First-principles data

2H-tungsten(IV) selenide, under biaxial strain of -1.5% in the (0001) plane; PBE+D3(BJ); minimum optical phonon frequency ω_min at the Γ point (imaginary modes negative) 28.00 1/cm; one-third of the trace of the high-frequency dielectric tensor 13.09